DFT results

hybrid DFT (HSE06) gives interstitial O atom in the vicinity of the a-HfO2/a-Al2O3 interface (interface 2, 3.2 Å into a-HfO2, bonds to 1 Al + 1 Hf + 1 O (q = +2) and to 1 Al + 2 Hf (q = -2)) (remark: one site in one model; a metastable level; this method missed its lab check) an ε(0/-1) − E_VBM, a-HfO2 of 2.37 eV, an energy from the 0/-1 transition level up to the amorphous HfO2 CBM of 3.18 eV, an ε(0/-1) − E_VBM, a-Al2O3 of 2.12 eV and an energy from the 0/-1 transition level up to the amorphous Al2O3 CBM of 3.32 eV. hybrid DFT (HSE06) gives the (Cl_{C} + As_{Si}) complex in 4H-SiC (on the C h site and the Si h site, net spin polarization 0 μB in the 0 charge state and 1 μB in the -1 charge state) (remark: depends on the cell's size; such values missed their lab check) a spectral width of the emission at T = 0 K (h⁺ capture, initial q = -1) of 0.42 eV.